Simulation summary

crystal  space group  case  functional  remark  result
(101) surface of α-cristobalite SiO2 with a single-silanol density of 4.9 nm⁻²  -  O atom (in C10H25HfN2O; bonded to C and Hf; accepting an H bond from O) of the adsorbed product of the step O-Hf(NEtMe)3* + tBuOH → O-Hf(NEtMe)2(OtBu)* + HNEtMe (earlier: Hf(NEtMe)4 binds at O-H and loses NEtMe as HNEtMe), θ = 0.61 nm⁻²  PBEsol ΔSCF on r²SCAN+rVV10 geometries  not checked against measurements; the product may have lower forms  core-level O 1s binding-energy shift (relative to O bonded to H and C in gaseous tBuOH) -1.92 eV
gas-phase dissociative ionization e⁻ + RhCp(chd) → Rh(chd)⁺ + Cp + 2 e⁻  -  chd: 1,3-cyclohexadiene  ωB97M-V//ωB97X-D3(BJ)  not checked against measurements  0 K thermochemical limit for the reaction 10.23 eV
P42/nmc-phase Hf0.5Zr0.5O2 whose cation sites are 12.5% Ga and whose O sites are 3.12% vacant, the vacancies compensating the dopant  -  +2% biaxial strain relative to the polar phase's (001) plane, lowest-energy orientation for this phase, one Hf14Zr14Ga4O62 SQS cell  r²SCAN+rVV10  the tetragonal cell is distorted, and is tetragonal only on average  Ga effective coordination number 4.0; mean bond length around Ga 1.877 angstrom; Hf effective coordination number 6.1; mean bond length around Hf 2.120 angstrom; Zr effective coordination number 6.2; mean bond length around Zr 2.142 angstrom
bare Ru(0001)  -  surface Ru atom (bonded to 9 Ru, and to O of the adsorbate; 0.1 Å above the adsorbate-free surface's top heavy atom) beside intact adsorbed SiMe3(OEt), coverage 0.99 per nm²  PBEsol ΔSCF on r²SCAN+rVV10 geometries  its lab check passed, but had no case like this; at best metastable, as a reacted form is lower  Ru 3d5/2 BE (vs. EF, one-point calibration to experiment) 279.79 eV; Ru 3d5/2 CLS relative to the substrate component -0.21 eV
perovskite-type SrTiO3/CaTiO3 superlattice with (001) interfaces  -  1 and 1 cation planes in turn, stress-free, space group Pmc21, pseudocubic axes a ≤ b  DFT-LDA  not checked against measurements  lattice parameter a 3.820 angstrom; b 3.820 angstrom; lattice parameter c 3.807 angstrom; volume per f.u. 55.54 Å³; average cation–anion–cation bond angle between linked octahedra 159.6 deg; max(abs(α − 90°), abs(β − 90°), abs(γ − 90°)) 0.3 deg
gas-phase dissociative electron attachment e⁻ + SiMeF → SiF + CH3⁻  -  -  PBE0-D3(BJ)//ωB97X-D3(BJ)  not checked against measurements  0 K thermochemical limit for the reaction 3.20 eV
zinc-blende AlP  F-43m  Cu on Al's site, charge -2, no free-carrier scattering  HSE06 (partly with r²SCAN force constants) + T-matrix and Boltzmann transport  the same calculation in r2SCAN missed its lab check on dopants that give free carriers; the defect's scattering is probably a little low  lattice thermal conductivity (LTC) with 1 × 10^17 defects/cm^3 at T = 300 K 105 W/(m K); phonon thermal conductivity at 300 K and a defect density of 1 × 10¹⁸ cm⁻³ 103 W/(m K); kL (300 K, defect conc. 1e19 cm⁻³) 87.8 W/(m K); lattice thermal conductivity at 300 K for a defect concentration of 1 × 10²⁰ cm⁻³ 49.2 W/(m K); phonon thermal conductivity at 300 K and a defect density of 1 × 10²¹ cm⁻³ 19.5 W/(m K)
La2Sn5  Cmmm  r2SCAN structure, axes a < c < b  HSE06 + Boltzmann transport with a constant mean free path  not checked against measurements  relative resistivity change in a transverse magnetic field (orbital effect, averaged over three axes, B times mean free path of 100 T nm) 11 %; relative resistivity change in a transverse magnetic field (orbital effect, averaged over three axes, B times mean free path of 1000 T nm) 190 %; longitudinal Lorentz-force magnetoresistance Δρ/ρ0 (three-axis mean, B × mean free path = 100 T nm) 5.8 %; longitudinal Lorentz-force magnetoresistance Δρ/ρ0 (three-axis mean, B × mean free path = 1000 T nm) 50 %
4H-SiC(0001), with one OH on each top Si atom  -  ordered monolayer of the silanetriol C8H20O3Si (O-H* + R-Si(OH)3 → O-Si(OH)2R* + H2O, R = octyl), 4.07 molecules/nm², 1 per cell  rev-vdW-DF2  this kind of calculation missed its lab check; on the hexagonally stacked one of this polytype's two terraces; the silanes aren't cross-linked  d_SAM (top uncoated-surface atom to top adsorbate atom, excl. H) 9.7 angstrom
SiClF3* → SiClF2* + F* on C49 TiSi2(021) (Si-terminated, a < c < b setting)  -  -  harmonic transition-state theory on RPBE//rev-vdW-DF2  DFT didn't follow the whole path; the reactant is unbound in this method, so this means little  log10 kf(200 °C) in s⁻¹ 2.8; log10 kf(300 °C) in s⁻¹ 4.3; log10 kf(400 °C) in s⁻¹ 5.4
tetragonal (P42/nmc) HfO2 with La on 6.25% of the cation sites and Mo on 3.12% of the cation sites  -  stress-free, one quasi-random Hf29La2MoO64 cell  r2SCAN meta-GGA  not checked against measurements; the tetragonal cell is distorted, and is tetragonal only on average  mean optical dielectric constant 4.76
the reaction SiBrCl3* → SiBrCl2* + Cl* on Si-terminated Mo3Si(110)  -  -  RPBE//rev-vdW-DF2  DFT didn't follow the whole path  apparent activation barrier, referenced to the gas-phase reactant 0.78 eV
(10-10) slab in vacuum with 6 cation layers cleaved from bulk wurtzite AlN (space group P6_3mc)  -  2×1 supercell, 2 HCl adsorbed on each surface per 31 Å² cell  one-shot HSE06 on r²SCAN+rVV10 orbitals and geometries  not checked against measurements  surface energy γ (mean of both faces, relative to the crystal and free HCl at 0 K) -0.7 J/m2; total energy referenced to the bulk P63mc wurtzite crystal and isolated HCl molecules (T = 0 K) -118.6 meV per cation; mean HCl uptake energy per molecule, relative to the adsorbate-free film (negative if downhill) -2.987 eV
a regular Hf-O bond near the interface of HfO2 on Si(001)  -  1.7 Å into the amorphous HfO2 from interface 1, the upper (001) face of Si against HfO2, total charge 0, reaction: among the atoms of Hf-O + H2, a step that breaks Si-O and H-H and forms Si-H, O-Hf and O-H  HSE06 hybrid DFT  one path at one site in one model; an end point may not be fully relaxed; the path dips below its start; not checked against measurements  energy change from the isolated neutral site and gaseous H2 to the initial state 0.36 eV
Ti on In's site near the interface of amorphous HfO2 on amorphous In2O3  -  3.0 Å into the amorphous In2O3 from interface 1  HISS  one site in one model; the same calculation in HSE06 missed its lab check  Fermi level above the amorphous In2O3 VBM at which charge states +3 and +1 have equal formation energy 1.91 eV
(Al,Nb)-codoped HfO2 in the non-polar Pbcn phase, with Al on 12.5% and Nb on 12.5% of cation sites  -  fully relaxed, single Hf24Al4Nb4O64 SQS  r2SCAN meta-GGA  not checked against measurements  shortest pseudocubic lattice parameter 4.836 angstrom; middle pseudocubic lattice parameter 5.135 angstrom; largest pseudocubic lattice parameter 5.677 angstrom